Computed values

Compound & Space group & System & Method & P-wave modulus (AMSET input) [GPa] \\
\hline
Cd3I5 & C2/m & temperature: 300, carriers: holes, doping: 19 & strained cells' stresses (r2SCAN+rVV10) & 24 \\